At the RPBE on r2SCAN geometries level, Ag impurity in trigonal V2N (divanadium nitride) [P-31m, #162] (rich limits set by the pure elements or spontaneous vacancies, ignoring other compounds) (remark: not checked against measurements) shows a Q_int (equilibrium, V-rich, from the most stable site) of 4.21 eV and a Q_int (equilibrium, N-rich, from the most stable site) of 5.48 eV.